{"compound": "Sn3Si4C3", "space_group": "P1, No. 1", "method": "DFT (PBEsol)", "mean density of states in a window of roughly ±0.4 eV centred on EF [states/eV per atom]": 0.217}